Calculated properties

Q: What does PBEsol+DMFT at 600 K, paramagnetic give for tetragonal MnB2O4 in I-4, no. 82 (double counting: following, kelvin: 600)?
A: The gap of the paramagnet by DMFT is 6.3 eV, the paramagnet's largest lasting local moment along one axis by DMFT is 4.9 μB and the largest instantaneous local moment along one axis by DMFT is 4.88 μB.

Q: What does PBEsol+DMFT at 600 K, paramagnetic give for KNa2Ni3O6 in C2/m (double counting: following, kelvin: 600)?
A: The gap of the paramagnet by DMFT is 0.2 eV, the paramagnet's largest lasting local moment along one axis by DMFT is 1.0 μB and the largest instantaneous local moment along one axis by DMFT is 1.36 μB.

Task: estimate the PBEsol+DMFT at 600 K, paramagnetic result for monoclinic KCrP2Se7 in C2, no. 5 (double counting: following, kelvin: 600).
Answer: gap of the paramagnet by DMFT 1.6 eV, paramagnet's largest lasting local moment along one axis by DMFT 3.2 μB and largest instantaneous local moment along one axis by DMFT 3.42 μB

Q: What does PBEsol+DMFT at 600 K, paramagnetic give for tetragonal zinc gallium technetium telluride ZnGa4TcTe8 in P-4, no. 81 (double counting: following, kelvin: 600)?
A: The gap of the paramagnet by DMFT is 0.5 eV, the paramagnet's largest lasting local moment along one axis by DMFT is 4.1 μB and the largest instantaneous local moment along one axis by DMFT is 4.24 μB.

Q: What does PBEsol+DMFT at 600 K, paramagnetic give for SrCrCl4 in I4/mcm (double counting: following, kelvin: 600)?
A: The gap of the paramagnet by DMFT is 2.8 eV, the paramagnet's largest lasting local moment along one axis by DMFT is 4.0 μB and the largest instantaneous local moment along one axis by DMFT is 4.03 μB.

Task: estimate the PBEsol+DMFT at 600 K, paramagnetic result for SrCoO2 in Pnma (double counting: following, kelvin: 600).
Answer: gap of the paramagnet by DMFT 3.5 eV, paramagnet's largest lasting local moment along one axis by DMFT 2.8 μB and largest instantaneous local moment along one axis by DMFT 2.87 μB

Task: estimate the PBEsol+DMFT at 600 K, paramagnetic result for trigonal CoAs2O6 in P-31m, no. 162 (double counting: following, kelvin: 600).
Answer: gap of the paramagnet by DMFT 2.7 eV, paramagnet's largest lasting local moment along one axis by DMFT 2.9 μB and largest instantaneous local moment along one axis by DMFT 2.91 μB

Task: estimate the PBEsol+DMFT at 600 K, paramagnetic result for thortveitite-type manganese(II) pyroarsenate (double counting: following, kelvin: 600).
Answer: gap of the paramagnet by DMFT 3.4 eV, paramagnet's largest lasting local moment along one axis by DMFT 4.9 μB and largest instantaneous local moment along one axis by DMFT 4.88 μB